| formula | space group | system | functional | remark | substitution energy [eV] |
|---|---|---|---|---|---|
| hexagonal MoNi5 | No. 189 | tungsten-for-molybdenum substitution, 1-in-6 replacement | GGA-PBEsol | - | -0.1 |
| Pb3Cd5S6Te2 | Cm | P substituting for S (site 2 of 6), 1 in 12 | r²SCAN | - | 2.2 |
| rhombohedral Sc2CdSnO6 | No. 146 | titanium-for-scandium substitution (site 2 of 2), 1-in-8 replacement | GGA-PBEsol | - | 2.1 |
| orthorhombic InS | Pnnm | Pt substituting for In, 1 in 16 | MACE-MPA-0 (machine-learned potential) | doubtful: it relaxed to a cell whose proportions differ from the given one's by over 8% | 1.4 |
| tetragonal La5Cu2Bi | No. 140 | yttrium-for-lanthanum substitution (12-fold site), 1-in-20 replacement | LDA | doubtful: it includes the strain energy of another functional's geometry | -0.1 |
| hexagonal Hg3AsS4Br | No. 186 | gallium-for-mercury substitution, 1-in-12 replacement | r²SCAN | doubtful | -0.2 |
| Ta2GaC MAX phase | - | silver-for-gallium substitution, 1-in-8 replacement | r²SCAN+D3(BJ) | - | 1.3 |
| In5N2As3 | Cm | Si substituting for N, 1 in 6 | PET-OMat-S (machine-learned potential) | - | 0.5 |
| tetragonal Zr2Si | No. 140 | sodium-for-silicon substitution, 1-in-8 replacement | WC | doubtful: it includes the strain energy of another functional's geometry | 5.3 |
| rhombohedral CaTaAs2 | No. 166 | lanthanum-for-calcium substitution, 1-in-7 replacement | PET-OMat-S (machine-learned potential) | - | -0.4 |
| La6As2SbBi3 | P-1 | P substituting for Bi (site 2 of 2), 1 in 9 | PET-MAD-S 1.6 (machine-learned potential) | - | -0.7 |
| Hf5Se9Te | P3m1 | Cl substituting for Se (site 1 of 9), 1 in 27 | PET-OMat-S (machine-learned potential) | doubtful: it includes the strain energy of another functional's geometry | -0.6 |
| CsCl-type PdCu | - | rhenium-for-palladium substitution, 1-in-16 replacement | HSE06 | doubtful: a missing or small moment may come from starting with too little spin, or none | 3.2 |
| Ba3Ga3Si2NbO14 | P321 | Al substituting for Si, 1 in 4 | r²SCAN+rVV10 | - | 3.1 |
| orthorhombic Cu3AsS2Se2 | No. 42 | germanium-for-arsenic substitution, 1-in-4 replacement | GGA-PBEsol | - | -1.1 |
| triclinic Ca3Ag3Ga | No. 2 | mercury-for-gallium substitution, 1-in-4 replacement | LDA | doubtful: it includes the strain energy of another functional's geometry | -0.1 |
| trigonal Al4N2PAs | No. 156 | carbon-for-arsenic substitution, 1-in-4 replacement | r²SCAN | - | -0.6 |
| cubic GaN | - | fluorine-for-nitrogen substitution, 1-in-16 replacement | OFR2 | doubtful: it includes the strain energy of another functional's geometry | 0.6 |
| monoclinic SrLa5Au6 | No. 12 | gallium-for-gold substitution (next to 6 Au, 6 La and 2 Sr), 1-in-18 replacement | HSE06 | doubtful | 0.4 |
| hexagonal WAl5 | No. 182 | hafnium-for-tungsten substitution, 1-in-6 replacement | GGA-PBEsol | - | 0.0 |
| trigonal AgZnGa | No. 156 | germanium-for-gallium substitution, 1-in-9 replacement | GGA-PBEsol | doubtful | 0.3 |
| tetragonal Mo5Ag2 | No. 139 | indium-for-silver substitution, 1-in-10 replacement | r²SCAN+SOC | doubtful: it includes the strain energy of another functional's geometry | -1.0 |
| monoclinic In8PAs7 | No. 8 | selenium-for-arsenic substitution (site 4 of 7), 1-in-21 replacement | GGA-PBEsol | doubtful | -0.2 |
| rhombohedral Sc4AgCu2Ga | No. 166 | lithium-for-silver substitution, 1-in-4 replacement | WC | doubtful: it includes the strain energy of another functional's geometry | 1.0 |
| orthorhombic Ga6Al2As7Sb | No. 25 | selenium-for-arsenic substitution (site 3 of 4), 1-in-14 replacement | r²SCAN+rVV10+SOC | doubtful: it includes the strain energy of another functional's geometry | 0.7 |
| CdI2-type SnSe2 | - | bismuth-for-selenium substitution, 1-in-18 replacement | r²SCAN+D3(BJ) | - | 1.8 |
| 2H-TaSe2 | No. 194 | hafnium-for-tantalum substitution, 1-in-8 replacement | r²SCAN | doubtful: it includes the strain energy of another functional's geometry | -1.1 |
| V5MnSi2 | P-4m2 | As substituting for Si, 1 in 8 | BEEF-vdW | doubtful: it includes the strain energy of another functional's geometry | 0.3 |
| monoclinic W3MoGe2Si6 | No. 12 | aluminum-for-silicon substitution (next to 3 Mo, 5 Si and 2 W), 1-in-18 replacement | OFR2 | doubtful: it includes the strain energy of another functional's geometry | 0.0 |
| SrSi2-type BaSi2 | - | magnesium-for-silicon substitution, 1-in-16 replacement | optB88-vdW | doubtful: it includes the strain energy of another functional's geometry | 0.3 |
| cubic TaMn4Rh | No. 216 | titanium-for-manganese substitution, 1-in-16 replacement | LDA | doubtful: it includes the strain energy of another functional's geometry | 0.2 |
| monoclinic Zr5Ru | No. 12 | titanium-for-zirconium substitution (13-fold site), 1-in-30 replacement | r²SCAN+SOC | - | 0.2 |